compound & functional & formation energy from the elements [eV per atom] \\
\hline
CsCl-type TiZn & GGA-PBEsol & -0.2 \\